Simulation summary

Within DFT (r2SCAN), interstitial W in 4H-SiC (neutral defect in the 4H polytype) is found to have a distance between W and its 3 nearest C neighbours of 2.20 angstrom, a radial force constant k_r between W and each of its 3 nearest C neighbours of 15.2 eV/Å², a distance between W and its 3 nearest Si neighbours of 2.23 angstrom, a radial force constant k_r between W and each of its 3 nearest Si neighbours of 18.0 eV/Å², a tungsten–carbon separation for the 4th to 6th closest neighbouring carbon atoms of 2.33 angstrom and a bond-stretching force constant k between W and its 4th through 6th closest C atoms of 6.4 eV/Å². Interstitial W in cubic diamond (C) (zero net charge) was studied in DFT (r2SCAN), where its W–C distance (5th nearest C atom) equals 1.99 angstrom and its W–C stretching force constant for the 5th nearest C atom equals 21.7 eV/Å².